{"formula": "trigonal ordered Cs₀.₅Na₂.₅As", "sg": "P3m1", "xc": "r²SCAN", "lattice parameter a [Å]": 5.052, "c-axis length [Å]": 11.02, "ρ [g/cm³]": 2.712, "average distance from each atom to its closest neighbor [Å]": 3.027, "mean nearest-neighbour (NN) distance of cesium for a coordination number of 11 [Å]": 3.889}
{"formula": "rhombohedral Al₂Ga₃P₃Sb₂", "sg": "R3m", "xc": "r²SCAN", "lattice parameter a [Å]": 4.056, "c-axis length [Å]": 49.85}